DFT results

Formula; Symmetry; System; Theory; Remark; Result; measured
L12 TaCo3; -; +1.5% (001) biaxial strain; PET-MAD-S 1.6 (machine-learned potential); without LO-TO splitting; ω_max(Γ) 253 1/cm; -
InAlBAs3; Cm; -; evGW0@r2SCAN; -; computed band-gap energy 1.07 eV; -
cubic niobium stannide; -; -; WC; -; computed band-gap energy 0.00 eV; band gap 0 eV (A15, a metal, no gap)
LaIrAl3; I4mm; -; SevenNet-0 (machine-learned potential); doubtful: it relaxed to a cell whose proportions differ from the given one's by over 8%; lowest zone-center optical phonon frequency (negative if imaginary) 61.76 1/cm; -
InSeO3F; P21/m; -; PBEsol; without LO-TO splitting; ω_max(Γ) 832 1/cm; -
VPb2Br6; C2/m; constrained to the VPb2I6 lattice; HSE12s; -; computed band-gap energy 3.25 eV; -
AlNb4; I4/m; constrained to the AlW4 lattice; PBEsol+DMFT; -; computed band-gap energy 0.00 eV; -
K3Cl2Br; P-3m1; -; PBEsol; without LO-TO splitting; ω_max(Γ) 178 1/cm; -
NaIrTe2; P-3m1; -; SevenNet-0 (machine-learned potential); -; lowest zone-center optical phonon frequency (negative if imaginary) 84.92 1/cm; -
layered lithium niobite; -; +2.4% (11-20) biaxial strain; PBEsol; -; lowest zone-center optical phonon frequency (negative if imaginary) 58.71 1/cm; -
Mg2Cd2Zn2TeSe5; Pm; -; HSE06; doubtful: it includes the strain energy of another functional's geometry; energy of mixing ΔE_mix (reference states: MgCdZnTe3 and MgCdZnSe3, both in space group R3m) 31.47 meV/atom; -
Sc2S; P4/nmm; +0.75% biaxial strain in the (100) plane; PBEsol; without LO-TO splitting; ω_max(Γ) 369 1/cm; -